Simulation summary

| Crystal | Symmetry | System | Functional | Remark | Result |
|---|---|---|---|---|---|
| Rh (rhodium metal) | Fm$\bar{3}$m | brittle cleavage along a (111) sheet of Co solutes occupying Rh lattice sites, cobalt sheet concentration 4.0/nm², equivalent to 1 in every 4 primitive planar cells, neutral supercell, split at an interlayer distance of 2.19 Å | PBEsol on rescaled r²SCAN geometries | not checked against measurements | change in the work of rigid separation from the pure host value, per cobalt atom 0.04 eV; peak cohesive stress in unrelaxed cleavage, approximated by the stress at r2SCAN's peak-stress opening 37.2 GPa; peak traction change Δσ$_{max}$/σ$_{max}$,0 relative to the pure crystal (estimated at the r²SCAN peak opening) -1.6 % |
| bulk YF3 | Pnma | etch reaction YF3(s) + 2 CO(g) → YF3(CO)2(g) | rev-vdW-DF2//r²SCAN+rVV10 | only r2SCAN+rVV10 has a lab check's verdict | ΔE$_{overall}$ per atom removed 3.16 eV |
| gaseous SnMe3I | - | name: iodotrimethyltin | binary-encounter-Bethe (BEB) theory on G0W0 levels//ωB97X-D3(BJ) | not checked against measurements | electron impact energy at maximum σ$_{ion}$ 61 eV |
| Al$_{2}$O$_{3}$-on-Al$_{0.25}$Ga$_{0.75}$N heterostructure with (0001) substrate orientation | - | N atom (bonded to 2 Al at 1.93 to 2.10 Å and 2 Ga at 1.93 to 1.96 Å; 3.2 Å from the defect's centre; 0.8 Å into the Al0.25Ga0.75N from the interface at the N face (000-1) of Al0.25Ga0.75N) at an N dangling bond (backed by three Al) (charge -1; 1.3 Å into the Al0.25Ga0.75N from the interface at the N face (000-1) of Al0.25Ga0.75N) in a stack | HSE06 ΔSCF | atoms' shifts narrowly missed their lab check; one small model of the interface; the glass has partly ordered | N 1s core-level shift (CLS) referenced to the same atom in the defect-free cell -0.33 eV |
| GaSb (gallium antimonide) | - | diffusion of interstitial Cu, path: the lowest for long-range travel, charge +1 | r²SCAN | not checked against measurements | E$_{mig}$ 0.23 eV |
| acac adsorbed on Ir(100) | - | acac: acetylacetonate | RPBE//rev-vdW-DF2 | the same calculation in rev-vdW-DF2 missed its lab check | formation energy referenced to gas-phase CH$_{4}$, H$_{2}$O and H$_{2}$ 6.08 eV |
| TiSi$_{2}$(001) (Strukturbericht C54, clean surface) | - | B atom (bonded to 3 C, and to Si of the surface) of intact adsorbed BMe3, adsorption density 0.64 nm⁻² | PBEsol ΔSCF on r²SCAN+rVV10 geometries | not checked against measurements; the thin slab distorts; the surface is metastable, as it has a lower form; a bond of the surface opens | core-level B 1s binding-energy shift (relative to B bonded to 3 C in gaseous BMe3, after adding the adsorbate-free surface's work function) -3.57 eV |
| the reaction SiH3N(CH3)2* → SiH2N(CH3)2* + H* on Si-terminated CoSi2(111) precovered with 1.8 PF3 per nm² | - | 1.12 nm² cell | harmonic transition-state theory on optB88-vdW//rev-vdW-DF2 | the same calculation in rev-vdW-DF2 missed its lab check on clean surfaces' barriers; may be too fast, as any rise to the separated fragments isn't counted | log10 k$_{fwd}$ (s⁻¹) at 200 °C 7.2; log10 k$_{fwd}$ (s⁻¹) at 300 °C 8.1; log10 k$_{fwd}$ (s⁻¹) at 400 °C 8.8 |